First-principles data

Formula & Symmetry & Case & Theory & Remark & Result \\
\hline
gas-phase DEA reaction C$_2$H$_3$Cl + e⁻ → C$_2$H$_3$⁻ + Cl & - & parent molecule: chloroethylene & PBE0-D3(BJ)//ωB97X-D3(BJ) & not checked against measurements & thermochemical threshold E$_{th}$(0 K) 3.51 eV \\
(0001) face of wurtzite-structure ZnO after hydroxylation, carrying 5.6 OH bridges per nm² & - & surface Zn atom (bonded to 3 O; 1.6 Å below the adsorbate-free surface's top heavy atom; one of 2 alike) beside intact adsorbed aniline, adsorbed at a surface density of 0.92 × 10¹⁴ per cm² & PBEsol ΔSCF on r2SCAN+rVV10 geometries & the slab has an unscreened polarization field; the slab's own field lowers the top's lines by roughly 0.2 eV against the substrate's; its calibration, in a metal, may not carry over; a bond of the surface opens & Zn 2p3/2 XPS binding energy referred to the vacuum level of the surface before adsorption and calibrated to a single measured peak 1024.73 eV \\
zinc blende gallium(III) phosphide & F-43m & interstitial Si (Si$_{i}$) diffusion, path: the lowest for long-range travel, charge +2 & DFT-PBEsol & a rival form or path lies close; not checked against measurements & activation volume for migration (positive when the barrier increases with pressure) -1.0 Å³; strain derivative of the migration barrier for biaxial strain in the (001) plane (tensile positive), minimum over orientations -9 meV/%; dE_m/dε for in-plane biaxial strain, (001) plane (ε > 0 in tension, max. over orientations) 36 meV/%; lowest (signed) strain coefficient of the migration energy among orientations, under uniaxial tension along [110] -83 meV/%; upper limit over orientations of the slope of hopping barrier versus tensile strain, uniaxial loading along [110] 74 meV/% \\
molybdenite (molybdenum(IV) sulfide) & P6$_3$/mmc & Ge at the Mo position (GeMo), under the most favourable growth conditions for the dopant, Δμ_Ge = 0 eV and Δμ_Mo = -1.78 eV relative to the elemental phases & r2SCAN+rVV10 with HSE06 band edges & not checked against measurements & defect formation energy at the valence band maximum (q = +1) 3.91 eV; defect formation energy at the valence band maximum (q = 0) 3.59 eV; defect formation energy at the valence band maximum (q = -1) 3.95 eV; defect formation energy at the valence band maximum (q = -2) 4.81 eV; midgap formation energy 3.21 eV \\
CH$_3$C(CH)CH$_2$* + O* -> CH$_3$C(CH)CH* + OH* on Mo (110) & - & - & optB88-vdW//rev-vdW-DF2 & the same calculation in rev-vdW-DF2 missed its lab check & activation barrier from reactants adsorbed at infinite separation 1.33 eV \\
gas-phase reaction SbMe2(SiMe3) → SbMe2 + SiMe3 & - & - & ωB97M-V//PBE0-D3(BJ) & - & bond dissociation enthalpy, ΔH_298 253.5 kJ mol⁻¹; Gibbs energy change on reaction at 298 K and 1 bar 204 kJ mol⁻¹; Gibbs energy change on reaction at 500 K and 1 bar 169 kJ mol⁻¹; Gibbs energy change on reaction at 700 K and 1 bar 134 kJ mol⁻¹ \\
N on O's site in amorphous InGaZnO4 (cooled at 270 K/ps) & - & at an O site originally bonded to Ga at 1.84 Å, Zn at 2.05 Å, In at 2.14 Å, Zn at 2.18 Å & DFT-HSE06 & a learned potential made the glass; not checked against measurements, and a related check on crystals missed; the RPA puts such levels lower in energy; one site in one model & transition level (+/-) below E$_c$ 1.25 eV \\
amorphous In-Ga oxide (In:Ga = 3:1) & - & In atom (bonded to 5 O at 2.09 to 2.25 Å), defect-free, quenched sample 1 & r2SCAN with semicore states & such values missed their lab check, which had only other elements; a learned potential made the glass & C_Q (e²qQ/h) of ¹¹⁵In 187 MHz \\